Computed values

r2SCAN with HSE06 band edges run on CuBSe2 in Pna2_1, #33, antisite Se on the B sublattice (Se(B)) finished: number of singly occupied orbitals in the +1 charge state = 0.00, number of singly occupied orbitals in the 0 charge state = 1, number of singly occupied orbitals in the -1 charge state = 0.00, number of singly occupied orbitals in the -2 charge state = 1, number of singly occupied orbitals in the -3 charge state = 0.00